Simulation summary

Calculations on Co$_{2}$NiAl (P4/mmm, tetragonal) with MACE-MPA-0 (machine-learned potential) yield a formation energy of -0.25 eV per atom.
Calculations on Mg2Mo4NiRh5 (I4/mmm) (-2% biaxial strain in the (001) plane) with DFT (PBEsol) yield a volume of 13.9 Å³ per atom.
With PET-OMat-S (machine-learned potential), we obtain for NbCr3CN3 (P3m1) a shear modulus (Hill average) of 177.6 GPa, a Young's modulus (Hill average) of 438.9 GPa, an elastic constant C11 of 440.0 GPa, an elastic constant C12 of 103.7 GPa, an elastic constant C13 of 203.4 GPa and an elastic constant C33 of 701.6 GPa.
Calculations on Ba$_{3}$V$_{2}$O$_{8}$ (R-3m, rhombohedral) (uniaxial strain ε = +1% along [1-100]) with rMGGAC (remark: doubtful: the differences between the cells may be largely numerical noise or rounding) yield an onset of strong absorption (10 per μm) of 4.709 eV, a reflectance at 589 nm of 12.11 %, a refractive index at 589 nm of 2.067, a refractive index at 193 nm of 1.988 and an extinction coefficient at 193 nm of 0.955.
Calculations on GaPbBi$_{2}$ (Fm-3m, cubic) with LAK (remark: doubtful) yield a density of states within about 0.2 eV of the Fermi level of 0.692 states/eV per atom and a mean Fermi velocity of 9.089 10⁵ m/s.
Calculations on Al5Sb3Se3 (Pmm2) with HSE06 hybrid DFT yield a volume of 28.4 Å³ per atom.
Calculations on Cd2SeS (Pmc21) with HSE06 hybrid DFT yield a calculated band gap of 1.81 eV.
With r2SCAN meta-GGA, we obtain for Ba$_{2}$CuFeO$_{3}$S (P4/nmm, tetragonal) ((100)-plane biaxial strain: -3.6%) a reflectance at 589 nm of 20.16 %, a refractive index at 589 nm of 2.623, an extinction coefficient at 589 nm of 0.121, a refractive index at 193 nm of 2.058 and an extinction coefficient at 193 nm of 0.978.
In the lab, Sc2O3 (Ia-3) shows an electronic permittivity of 4 (square of refractive index) and a refractive index of 1.91. With DFT (PBEsol), we obtain for Sc$_{2}$O$_{3}$ (R-3c, rhombohedral) a lowest optical phonon at the zone centre (negative if imaginary) of 205.4 cm⁻¹, a mean electronic relative permittivity of 4.827, a long-wavelength refractive index (mean over directions) of 2.197 and a birefringence (extraordinary less ordinary index) of -0.083.
With PET-MAD-S 1.6+D3(BJ) (machine-learned potential), we obtain for LaYScAlO$_{6}$ (R3, rhombohedral) (uniaxial strain ε = -1.5% along [11-20]) an energy relative to the unstrained cell of 2.031 meV/atom and a uniaxial stress, positive in tension of -3.449 GPa.
Calculations on Si4CSn2Ge (P1) (Cm order with 100% unlike pairs) with r2SCAN meta-GGA yield a density of states within about 0.4 eV of the Fermi level of 0.162 states/eV per atom.
When unstrained Fe3Ge (Ni3Sn type, P63/mmc) is measured, the saturation moment per atom is 1.43 μB. With r2SCAN meta-GGA, we obtain for hexagonal Fe$_{3}$Ge (uniaxial strain ε = +2.4% along [0001]) a net magnetic moment of 1.91 μB per atom.
With r2SCAN+rVV10, we obtain for V2RhS4Se2 (P3m1) a net magnetic moment of 0.21 μB per atom.
With r2SCAN meta-GGA, we obtain for RbCrVCl$_{6}$ (P-31c, trigonal) a largest spin moment on one atom of 3.119 μB and an energy relative to the P312 order of -0.040 meV/atom.
Calculations on WPd$_{3}$ (Pm-3n, cubic) with PET-OMat-S (machine-learned potential) yield a lowest optical phonon at the zone centre (negative if imaginary) of 53.26 cm⁻¹.
Calculations on Au$_{3}$Ag$_{6}$In$_{2}$ (C2/m, monoclinic) with DFT (PBEsol) yield a formation energy of -0.11 eV per atom.